Calculated properties

| Formula | Symmetry | System | Theory | Remark | ΔE_sub [eV] |
|---|---|---|---|---|---|
| Fr2ZnTe2 | C2/c | I substituting for Te, 1 in 12 | r2SCAN meta-GGA | doubtful | 0.6 |
| eta-carbide-type Ti3Cu3O | - | Bi incorporated on the Ti sublattice, 1 in every 12 substituted | SevenNet-l3i5 (machine-learned potential) | - | 2.2 |
| NbMoSi2C4 | P3m1 | P substituting for Si (site 1 of 2), 1 in 8 | PET-OMat-S (machine-learned potential) | - | 0.5 |
| Au6Si | P4/mmm | Cu incorporated on the Au sublattice (site 2 of 3), 1 in every 24 substituted | r2SCAN meta-GGA | - | 0.0 |
| Mg2LaPd2 | I4/mmm | Sc incorporated on the La sublattice, 1 in every 5 substituted | r2SCAN meta-GGA | - | 1.0 |
| ThIrAl | P31m | Ni incorporated on the Ir sublattice (next to 3 Al and 6 Th), 1 in every 9 substituted | GGA-PBEsol | - | 1.0 |
| TaMn4Rh | F-43m | V substituting for Mn, 1 in 16 | GGA-PBEsol | - | 0.0 |
| Y2VPO8 | I-4m2 | S incorporated on the O sublattice (next to 1 P), 1 in every 24 substituted | r2SCAN+D3(BJ)-ATM | - | 4.2 |
| rhombohedral BaBiO3 | R-3 | Y substituting for Ba, 1 in 6 | r2SCAN meta-GGA | - | -1.5 |
| In3Ga2AsSb4 | P1 | Si incorporated on the In sublattice (next to 1 As and 3 Sb), 1 in every 9 substituted | optB88-vdW | doubtful: it includes the strain energy of another functional's geometry | 1.0 |
| Ni3V2O8 | Cmce | Al incorporated on the vanadium sublattice, 1 in every 4 substituted | r2SCAN meta-GGA | - | 2.1 |
| Sc2HfIn | P4/mmm | Lu incorporated on the Sc sublattice, 1 in every 16 substituted | GGA-PBEsol | - | 0.1 |
| tetragonal scheelite BiVO4 | I4_1/a | Pt incorporated on the vanadium sublattice, 1 in every 4 substituted | r2SCAN meta-GGA | - | 10.3 |
| LaNi4Si | Cmmm | Zr incorporated on the La sublattice, 1 in every 6 substituted | r2SCAN+rVV10+SOC | doubtful: it includes the strain energy of another functional's geometry | -0.2 |
| AgZn2AlTe4 | I-42m | Ga incorporated on the Al sublattice, 1 in every 4 substituted | vdW-DF-cx | doubtful: it includes the strain energy of another functional's geometry | 0.3 |
| SiTe | - | Al substituting for Si in a sheet, 1 in 18 | r2SCAN meta-GGA | doubtful | -0.7 |
| orthorhombic LaGaO3 | Pnma | Sc substituting for La, 1 in 8 | r2SCAN meta-GGA | doubtful: it includes the strain energy of another functional's geometry | 1.4 |
| Nb4C2SiGe | P-6m2 | N incorporated on the C sublattice, 1 in every 8 substituted | r2SCAN meta-GGA | - | -0.7 |
| Nb3B4 | C2/m | In incorporated on the Nb sublattice (7-fold site), 1 in every 15 substituted | GGA-PBEsol | - | 3.9 |
| Ca2PtNiN | P4/mmm | Pd incorporated on the Pt sublattice, 1 in every 6 substituted | r2SCAN meta-GGA | - | 0.5 |
| K2HTiF7 | P21/m | Bi substituting for Ti, 1 in 4 | r2SCAN+D3(BJ) | doubtful: it relaxed to a cell whose proportions differ from the given one's by over 8% | 8.2 |
| In3PAs2 | Pm | Te incorporated on the P sublattice (site 1 of 2), 1 in every 4 substituted | r2SCAN meta-GGA | doubtful | 0.6 |
| Ba2V3O9 | P2_1 | Ge incorporated on the O sublattice (site 7 of 9), 1 in every 18 substituted | mBEEF | doubtful: it includes the strain energy of another functional's geometry | 6.2 |
| chalcopyrite CuBS2 | - | Sn incorporated on the B sublattice, 1 in every 8 substituted | r2SCAN meta-GGA | - | 2.5 |